Calculated properties

## Ge3Si3N8 (C2), -2% biaxial strain in the (100) plane
DFT (PBEsol) results
d_max from Si to its first coordination shell: 1.755 Å
strain along the (100) plane normal: 2.335 %

## Ni4GeSi3 (Pm), biaxially strained by -1.6% in the (001) plane
DFT (PBE) results
d_max from Si to its first coordination shell: 2.701 Å
strain along the (001) plane normal: 1.725 %

## GeSiO4 (Cc), biaxially strained by -0.8% in the (001) plane
DFT (PBE) results
d_max from Si to its first coordination shell: 1.639 Å
strain along the (001) plane normal: 0.306 %

## SiGe (Pmma), biaxially strained by +1% in the (010) plane
DFT (PBEsol) results
d_max from Si to its first coordination shell: 2.414 Å
strain along the (010) plane normal: -0.483 %

## WCrSi4 (Cmmm)
DFT-LDA results
d_max from Si to its first coordination shell: 2.589 Å

## PbSiCSn (Pmm2), -1% uniaxial strain along [010]
rev-vdW-DF2 results
d_max from Si to its first coordination shell: 1.834 Å
mean lateral strain ε_lat: 0.144 %

## ZrTi7Si8 (Pmmm), uniaxially strained by +1% along [100]
DFT (PBEsol) results
d_max from Si to its first coordination shell: 2.861 Å
mean lateral strain ε_lat: -0.269 %

## Ti4PtNi3Si4 (Pm), -2.4% biaxial strain in the (001) plane
DFT (r2SCAN) results
d_max from Si to its first coordination shell: 2.676 Å
strain along the (001) plane normal: 1.715 %

## IrPdNi2Si2Ge2 (Pm), biaxially strained by +1.5% in the (001) plane
DFT (PBEsol) results
d_max from Si to its first coordination shell: 2.795 Å
strain along the (001) plane normal: -1.545 %

## WMoSi4 (P2), uniaxially strained by +1.5% along [100]
DFT (PBEsol) results
d_max from Si to its first coordination shell: 2.701 Å
mean lateral strain ε_lat: -0.280 %

## Si5C3 (Pm), uniaxially strained by -1% along [100]
DFT (r2SCAN) results
d_max from Si to its first coordination shell: 2.024 Å
mean lateral strain ε_lat: 0.180 %